First-principles data

| Formula | Space group | Case | Method | Remark | Result |
|---|---|---|---|---|---|
| B2 RuAl | Pm-3m | - | revPBE | - | DOS within ~0.4 eV of EF 0.754 states/eV per atom |
| CdTi5Y3Si6 | P31m | - | DFT (PBEsol) | - | DOS within ~0.4 eV of EF 0.768 states/eV per atom; degree of spin polarisation around EF -0.60 %; largest local magnetic moment (spin contribution) 0.534 Bohr magnetons; energy relative to the composition-weighted average of YTi2Si2 and YCd2Si2 in their P-3m1 forms -4.096 meV per atom |
| ordered Hf1.75Ti0.25CN | Pmm2 | - | DFT (PBE) | - | DOS within ~0.4 eV of EF 0.193 states/eV per atom |
| ordered Hf0.5Zr0.5Si | Pmc21 | - | DFT (PBE) | - | DOS within ~0.4 eV of EF 0.286 states/eV per atom |
| PtZrSi2 | Pmc21 | neutral vacant Zr site, 32-atom cell | DFT (PBEsol) | - | DOS within ~0.4 eV of EF 0.448 states/eV per atom |
| GaInAsN | Pmm2 | - | WC | - | DOS within ~0.4 eV of EF 0.249 states/eV per atom |
| ordered Hf0.5Zr0.5TaNbN3 | Cm | - | DFT (r2SCAN) | - | DOS within ~0.4 eV of EF 0.316 states/eV per atom |
| SnAgAuCu | F-43m | - | r²SCAN+rVV10 | - | DOS within ~0.4 eV of EF 0.233 states/eV per atom |
| ZrTiSi2 | Pmc21 | neutral Ti vacancy, 32-atom cell | DFT (PBE) | - | DOS within ~0.4 eV of EF 0.439 states/eV per atom |
| ordered PtGe0.5Si0.5 | Cm | - | DFT (PBEsol) | - | DOS within ~0.4 eV of EF 0.253 states/eV per atom |
| Al3Ag2 | P-3m1 | - | WC | - | DOS within ~0.4 eV of EF 0.327 states/eV per atom |
| L12 In3Y | - | neutral vacant Y site, 32-atom cell | DFT (PBE) | - | DOS within ~0.4 eV of EF 0.484 states/eV per atom |
| rock salt SiC | Fm-3m | Al substitutional on Si, 12.5% Al | PBE+D3 | - | DOS within ~0.4 eV of EF 0.196 states/eV per atom |
| CsCl-type RuSi | Pm-3m | Pd substitutional on Ru, 12.5% Pd | WC | - | DOS within ~0.4 eV of EF 0.363 states/eV per atom |
| CoTiSi | P-62m | Ru substitutional on Co, 16.7% Ru | DFT (PBE) | - | DOS within ~0.4 eV of EF 0.673 states/eV per atom; degree of spin polarisation around EF 0.87 %; largest local magnetic moment (spin contribution) 0.132 Bohr magnetons |
| TaNbC2 | P4/mmm | - | WC | - | DOS within ~0.4 eV of EF 0.346 states/eV per atom |
| Cu4CsAs3 | P4/mmm | Sn substitutional on As (8-fold site), 1 in 12 | DFT (LDA) | - | DOS within ~0.4 eV of EF 0.454 states/eV per atom |
| SbVS4 | P-6m2 | Ti substituting for V, 1 in 4 | PBE+D3(BJ) | - | DOS within ~0.4 eV of EF 0.485 states/eV per atom; degree of spin polarisation around EF 1.21 % |
| Nb3W | Pmmm | under -0.8% of biaxial strain in the (100) plane ({110} on the underlying cubic axes) | DFT (r2SCAN) | - | DOS within ~0.4 eV of EF 0.985 states/eV per atom |
| CoPtSi4 | R-3m | - | DFT (PBE) | - | DOS within ~0.4 eV of EF 0.202 states/eV per atom |
| La2NiZnSb4 | P-4m2 | neutral Zn-on-Sb antisite (site 2 of 3), 32-atom cell | DFT (PBE) | doubtful | DOS within ~0.4 eV of EF 0.385 states/eV per atom |
| MoSi2-type Hf2Cu | I4/mmm | - | DFT (LDA) | - | DOS within ~0.4 eV of EF 0.558 states/eV per atom |
| Sn2NbS6 | P-3m1 | Cl substitutional on S (site 1 of 3), 1 in 24 | DFT (LDA) | - | DOS within ~0.4 eV of EF 0.354 states/eV per atom |
| TiWS2Te2 | P-6m2 | Sb substitutional on Te, 1 in 8 | vdW-DF-C09 | - | DOS within ~0.4 eV of EF 0.456 states/eV per atom; degree of spin polarisation around EF 2.74 %; total spin magnetic moment of the cell 0.622 Bohr magnetons; largest local magnetic moment (spin contribution) 0.133 Bohr magnetons |
| ScN | I4/mmm | neutral vacant N site, under +1.6% of biaxial strain in the (001) plane, 32-atom cell | DFT (PBEsol) | - | DOS within ~0.4 eV of EF 0.152 states/eV per atom |
| Ta2ZrC3 | P-3m1 | neutral vacant C site (site 3 of 4), 36-atom cell | DFT (PBEsol) | - | DOS within ~0.4 eV of EF 0.296 states/eV per atom |
| Nb2CS2 | - | free-standing 2D crystal | DFT (r2SCAN) | - | DOS within ~0.4 eV of EF 0.262 states/eV per atom |
| TaYBe2Si2 | P-3m1 | neutral interstitial Be, 24-atom cell | vdW-DF | - | DOS within ~0.4 eV of EF 0.262 states/eV per atom |
| Ag2CuAl9 | P4/mmm | neutral Al vacancy (site 3 of 4), 24-atom cell | DFT (PBEsol) | doubtful | DOS within ~0.4 eV of EF 0.360 states/eV per atom |
| ordered In0.5Ga0.5Te | Pm | Cd substitutional on In (site 1 of 3), 8.33% Cd | DFT (r2SCAN) | - | DOS within ~0.4 eV of EF 0.356 states/eV per atom |
| GeSi4C | Imm2 | - | DFT (r2SCAN) | - | DOS within ~0.4 eV of EF 0.048 states/eV per atom |
| TaC | Amm2 | - | SCAN | - | DOS within ~0.4 eV of EF 0.709 states/eV per atom |